First-principles data

AsI3 (R-3) (at 1.5 GPa) was studied in PBE0, where its calculated smallest direct gap equals 3.239 eV.
Within hybrid DFT (HSE06), alpha-manganomanganic oxide (remark: not the ground state) is found to have a largest spin moment on one atom of 4.007 μB. When it is measured, the ordered moment is 3.17 μB (hausmannite, for Mn, 29 K, octahedral B' site).